Calculated properties

When IrMn (space group P4/mmm) (+2.4% shear strain between [110] and [001]) is calculated with BEEF-vdW, the net magnetization is 0.00 Bohr magnetons per atom. When Ni2PSb2Cl (space group P21) is calculated with PET-OMat-S (machine-learned potential), the Voigt–Reuss–Hill shear modulus is 31.58 GPa, the Hill-averaged Young's modulus is 83.69 GPa, the Poisson's ratio ν_H in the Hill approximation is 0.325, the v_L (polycrystal) is 4.340 km/s, the polycrystalline transverse sound velocity is 2.210 km/s and the Debye temperature from elastic wave velocities is 279.9 K.